HSE06 predicts that TaPtGa (P6₃/mmc, no. 194) has a volume per atom of 15.7 Å^3/atom.
MACE-MPA-0 (machine-learned potential) gives MgTa2Ti (P4/mmm) a volume per atom of 18.2 Å^3/atom.
r²SCAN+rVV10 predicts that Tl2Pb2S3 (C2/m) (-1% biaxial strain in the (001) plane) has a volume per atom of 27.5 Å^3/atom.
MS-B86bl predicts that YSc₂Al₆ (P6/mmm, no. 191) has a volume per atom of 19.6 Å^3/atom.